DFT results

a-SiO2 with F at an areal density of 4.1 × 10¹⁴ cm⁻², etch step (*O)2SiF2 + HF(g) + NH3(g) → (*O)SiF3 + *OH + NH3(g) (HF breaking the Si-O back bond, with NH3 as the proton's relay; once the site has reacted with 1 HF), Si site, starting coordination 2 F (1.56, 1.57 Å) + 2 O (1.60, 1.60 Å), rupture of the 1.60 Å bond, lateral cell area 1.45 nm² by rev-vdW-DF2//r2SCAN+rVV10 (remark: not checked against measurements; one patch of a glass that a learned potential made; one site of one small amorphous model; the surface is metastable, as it has a lower form) → simultaneous adsorption energy of both reactant molecules (below zero when bound) -1.16 eV, energy of reaction for infinitely separated reactants and products -0.63 eV, ΔE (separated reactants → adsorbed products) -1.24 eV, energy required to desorb the volatile reaction product 0.62 eV
β-Si3N4(0001) with 6.0 × 10¹⁴ NH2/cm² and 6.0 × 10¹⁴ NH/cm², etch step (*N)2(*NH)SiCl + HF(g) + H2O(g) → (*N)2SiClF···*NH2 + H2O(g) (HF adding across the Si-N back bond (to *NH), with H2O as the proton's relay), A_cell = 1.50 nm² by rev-vdW-DF2//r2SCAN+rVV10 (remark: not checked against measurements) → simultaneous adsorption energy of both reactant molecules (below zero when bound) -1.33 eV, E(separated products) − E(separated reactants) at the best site found 0.17 eV, ΔE (separated reactants → adsorbed products) 0.09 eV
NH2/OH/NH-terminated a-Si2N2O (1.7, 3.4 and 3.4 groups/nm², respectively), etch step (*NH)(*O)SiF2 + HF(g) + NH3(g) → (*NH)SiF3 + *OH + NH3(g) (HF breaking the Si-O back bond, with NH3 as the proton's relay; once the site has reacted with 1 HF), the Si atom with initial neighbours F 1.58 Å, F 1.60 Å, O 1.62 Å, N 1.68 Å, cleaving its 1.62 Å bond, 1.18 nm² slab cell by r2SCAN+rVV10 (remark: not checked against measurements; a proton is already shared or passed in the adsorbed state; one patch of a glass that a learned potential made; one site of one small amorphous model; the surface is metastable, as it has a lower form) → simultaneous adsorption energy of both reactant molecules (below zero when bound) -1.59 eV